Task: estimate the r2SCAN+D4 result for Bi4Te3SSe2 [Pm, #6] (remark: doubtful: it includes the strain energy of another functional's geometry).
Answer: excess enthalpy over a mechanical mixture of P2/m Bi2Te2Se and P2/m Bi2S2Se 21.80 meV atom⁻¹